Computed values

- Cs2LiMnO4 [Cmc21]: r²SCAN+rVV10 maximum local spin moment 1.531 μB
- Sc2Co6B [Fm-3m], neutral B-on-Co antisite defect, calculated in a cell of 36 atoms: BEEF-vdW near-Fermi-level density of states (DOS, window half-width ≈ 0.4 eV) 1.097 states/eV per atom, spin polarization P close to the Fermi level -22.31 %, total magnetic moment per cell 8.181 μB, maximum local spin moment 0.770 μB